Simulation summary

According to PBEsol, a Zr_{Co}⁰ center in MgZrCo4 in F-43m (24-atom cell, from the pure elements) has a ΔEf of 1.32 eV. According to r2SCAN+SOC, a neutral Au vacancy in AgAuS2 in P21/c (32-atom cell, from the pure elements) (remark: doubtful: it includes the strain energy of another functional's geometry) has a ΔEf of 2.36 eV. According to r2SCAN, a neutral Mg interstitial in BaMg9Al3 in P-1 (26-atom cell) has a density of states within about 0.4 eV of the Fermi energy of 0.357 states/eV per atom. At the LDA level, CdCN2(1 1 0) surface in I-42d (10.3 Å film) shows a calculated Eg (direct) of 2.597 eV. According to PBEsol, a Pb_{Al} center (site 4 of 4) in Al3P2As in P-4m2 (1 in 24) has a substitution energy E_sub of 2.11 eV. According to PET-MAD-S 1.6+D3(BJ) (machine-learned potential), NbPo2H in R3m has a frequency of the lowest Γ-point optical mode (negative values denote imaginary frequencies) of 70.18 cm^-1. At the PBEsol level, a Se_{S} center in KInS in Cmcm (1 in 12) shows a substitution energy E_sub of 0.20 eV. At the PBEsol level, a neutral Ni vacancy (next to 6 Al, 2 Cu and 4 Ni) in Ni3CuAl2 in Cmmm (36-atom cell, from the pure elements) shows a ΔEf of 1.56 eV. According to HSE06, Sc6WO12 in R-3 has a calculated width of the largest electronic gap close to EF of 4.602 eV and a calculated energy gap between occupied and unoccupied states of 4.602 eV. According to HSE06, Fr2TaSCl5 in I4mm has a calculated width of the largest electronic gap close to EF of 3.473 eV and a calculated energy gap between occupied and unoccupied states of 3.473 eV. According to HSE06, Ag3Cu in R-3m (remark: doubtful: it includes the strain energy of another functional's geometry) has a formation energy from the elements of 0.07 eV/atom. At the HSE06 level, WMn2Si(1 1 0) surface in Fm-3m (10.1 Å film) (remark: doubtful) shows a vacuum work function of 4.63 eV. According to HISS, dittmarite-type KH2NiPO5(1 0 0) surface (11.0 Å film) has a maximum local spin moment of 1.786 μB. According to HSE06, a P_{O} center (4-fold site) in Ba2TlNbO6 in C2/m (1 in 24) has a calculated width of the largest electronic gap close to EF of 1.688 eV, a calculated energy gap between occupied and unoccupied states of 1.688 eV, a net spin magnetisation per cell of 1 μB and a maximum local spin moment of 0.478 μB. According to vdW-DF3-opt2, ZrTaSi(1 0 0) surface in P4/nmm (5.7 Å film) (remark: doubtful: it includes the strain energy of another functional's geometry) has a γ_surf of 2.66 J/m². According to MS2, GeS2 in P42/nmc has an electron band mass of 0.25 m_e. According to PBEsol, Pt7Cu5 in Pmm2 has a formation energy from the elements of -0.11 eV/atom. At the r2SCAN level, GaAlP2 in P21/m shows an average volume per atom of 20.7 Å³/atom. According to rVV10, Sn substituting for Sb (3-fold site) in YSb4Te7 in P-3m1 (1 in 12) has a density of states within about 0.4 eV of the Fermi energy of 0.369 states/eV per atom. According to v2-sregTM, Ca3PtGa3Sn2(10-10) surface in P-62m (6.2 Å film) has a vacuum work function of 3.60 eV. According to SevenNet-l3i5 (machine-learned potential), ZrTa2Fe3 in P4/mmm (remark: without LO-TO splitting) has a highest optical phonon frequency at Γ of 242 cm^-1. At the optB88-vdW level, ε-Au3In(0 0 1) surface (5.1 Å film) shows a density of states within about 0.2 eV of the Fermi energy of 0.402 states/eV per atom. At the PET-OMat-S (machine-learned potential) level, Sc3InTi2Zn2N2 in Fmmm shows an average volume per atom of 16.4 Å³/atom. At the PBEsol level, CoNiSi2(0 0 1) surface in P21 (4.4 Å film) shows a density of states within about 0.2 eV of the Fermi energy of 0.537 states/eV per atom.